DFT results

At the r²SCAN level, W2CoPt5 (space group Amm2) (remark: doubtful: a missing or small moment may come from starting with too little spin, or none) shows an E_mix (ref. WCo3 and WPt3, both P63/mmc) of 27.74 meV per atom. At the LAK level, WCoPt2 (space group Cmcm) (remark: doubtful: it includes the strain energy of another functional's geometry) shows an E_mix (ref. WCo3 and WPt3, both P63/mmc) of -119.5 meV per atom.